Computed values

Task: estimate the LDA result for GaAl3PSb3 (Pm).
Answer: volume 25.9 Å3/atom

Task: estimate the r²SCAN result for Cd4Zn3S5Te2 (R3m).
Answer: lattice parameter along the a axis 4.119 Å, unit-cell parameter c 72.32 Å, volumetric mass density 4.976 g cm⁻³, average nearest-neighbour interatomic distance 2.483 Å, min. Cd–1NN distance 2.507 Å and maximum distance from Cd to its first-shell neighbors 2.803 Å

Task: estimate the rVV10 result for Na2PtI2Br4 (P-1).
Answer: volume 30.4 Å3/atom

Task: estimate the PET-OMat-S (machine-learned potential) result for Cu6MgAl (Fm-3m) (on the lattice of Pt6MgAl) (remark: without LO-TO splitting).
Answer: maximum zone-center phonon frequency (no LO-TO splitting) 238 cm^-1

Task: estimate the PBEsol result for SnPtTe4 (P2/m).
Answer: bulk modulus B0 59 GPa

Task: estimate the PBEsol result for LiHg2AlSe4 (I-4) (ε_biax = +2% in the (110) plane) (remark: without LO-TO splitting).
Answer: maximum zone-center phonon frequency (no LO-TO splitting) 352 cm^-1

Q: What does r2SCAN+rVV10 give for AlSiS (R-3m) (ε_biax = +0.75% in the (0001) plane)?
A: The volume is 21.6 Å3/atom.

Task: estimate the HSE06+D3(BJ) result for VZrS3Te (P3m1).
Answer: E_f -1.34 eV atom⁻¹

Task: estimate the rVV10+SOC result for Cd2Ni3Si (R-3m).
Answer: calculated band-gap energy 0.00 eV

Task: estimate the rMS-RPBEl result for Sc3Cu2Zn (P4/mmm).
Answer: electronic density of states near the Fermi level (within about 0.2 eV) 0.662 states/eV per atom

As measured, unstrained InSb (zincblende, F-43m) has a band gap of 0.18 eV (298 K).
Task: estimate the HSE06 result for wurtzite InSb (P63mc) (+1.5% uniaxial strain along [0001], other dimensions held).
Answer: calculated Eg^dir 0.219 eV, E_strain 2.550 meV/atom and uniaxial stress (tension positive) 1.675 GPa

Q: What does r2SCAN+D3(BJ) give for SiGeSe4O12 (P-1)?
A: The maximum zone-centre phonon frequency ω_max of the modelled cell is 875.7 cm^-1 and the formation energy referenced to the P21/c phases of GeSe2O6 and SiSe2O6 is 1.494 meV/atom.

Task: estimate the PBEsol result for HfTi3CN3 (Pm-3m).
Answer: lowest zone-center optical phonon frequency (negative if imaginary) 202.2 cm^-1, electron-phonon coupling constant λ 0.542 and electron mean free path λ (300 K) 5.546 nm

Task: estimate the PET-OMAD-S (machine-learned potential) result for ordered Hg0.5Zn0.5Se (I-42d).
Answer: stiffness matrix element C44 29.35 GPa, isotropic Poisson ratio (VRH) 0.337, isotropic aggregate VP 3.470 km s⁻¹, aggregate shear-wave velocity VS 1.722 km s⁻¹ and ΘD (elastic) 196.0 K

Q: What does mBEEF give for CaPb2SnTe4 (P4/mmm)?
A: The hole conductivity effective mass (directional harmonic mean) is 0.123 mₑ.

Q: What does LDA give for NbNi6Al (P-6m2)?
A: The volume is 11.2 Å3/atom.

Q: What does r2SCAN+D3(BJ) give for CaAgTeCl (R-3m) (remark: without LO-TO splitting)?
A: The maximum zone-center phonon frequency (no LO-TO splitting) is 225 cm^-1.

Q: What does PBEsol give for Y4CNS2 (P2/m)?
A: The calculated band-gap energy is 0.00 eV.

Task: estimate the HSE06 result for ordered NiS0.5Te0.5 (P-4m2) (cell parameters taken from Cu2STe) (remark: without LO-TO splitting).
Answer: maximum zone-center phonon frequency (no LO-TO splitting) 303 cm^-1

Q: What does PBEsol give for AlBN2 (R3m) ([0001] axis strained uniaxially by +0.75%)?
A: The volume is 8.2 Å3/atom.

Q: What does r²SCAN give for Cs2BaZn2Se4 (C2/m)?
A: The mean separation ⟨d⟩ between zinc and its 4 closest neighbors is 2.537 Å.

Task: estimate the r²SCAN result for sodium hexachloroplumbate (P-3m1) (remark: doubtful: two programs disagree under PBEsol).
Answer: volume 31.0 Å3/atom

Task: estimate the PBEsol result for NiGaP (F-43m).
Answer: electronic density of states near the Fermi level (within about 0.2 eV) 0.298 states/eV per atom, average electron speed at the Fermi level 6.301 10⁵ m/s, GH 32.39 GPa, Hill-averaged Young's modulus 90.19 GPa, stiffness matrix element C11 167.2 GPa and stiffness matrix element C12 125.2 GPa

Task: estimate the PET-MAD-S 1.6 (machine-learned potential) result for ordered Si0.5Ge0.125Sn0.375 (P2) ([001] axis strained uniaxially by +1.2%).
Answer: lowest zone-center optical phonon frequency (negative if imaginary) 61.54 cm^-1

Q: What does LDA give for YCu3Zn2 (Cmmm)?
A: The electronic density of states near the Fermi level (within about 0.2 eV) is 0.557 states/eV per atom.

Task: estimate the r²SCAN result for MgHgS2 (R-3m).
Answer: volume 24.1 Å3/atom

Task: estimate the HSE06 result for Sc2YAl2N5 (R3m) (ε_biax = +3% in the (0001) plane).
Answer: calculated band-gap energy 1.25 eV

Task: estimate the HSE06 result for V2NbSb (Ama2).
Answer: calculated band-gap energy 0.00 eV

Task: estimate the PBEsol result for ScInAlN3 (P3m1).
Answer: stiffness matrix element C13 99.90 GPa, stiffness matrix element C33 439.2 GPa, stiffness matrix element C44 112.4 GPa, isotropic Poisson ratio (VRH) 0.251, isotropic aggregate VP 8.045 km s⁻¹ and aggregate shear-wave velocity VS 4.639 km s⁻¹

Task: estimate the r²SCAN result for Sr3AsBi (Pmmn).
Answer: E_f -1.24 eV atom⁻¹

Q: What does HSE06 give for HfWCu4 (F-43m)?
A: The electronic density of states near the Fermi level (within about 0.2 eV) is 0.473 states/eV per atom, the spin polarization near the Fermi level is -31.76 % and the max. atomic spin moment ms is 1.959 μB.

Q: What does LDA (VWN) give for MnFeAl (Fmm2)?
A: The electronic density of states near the Fermi level (within about 0.4 eV) is 1.122 states/eV per atom and the max. atomic spin moment ms is 0.000 μB.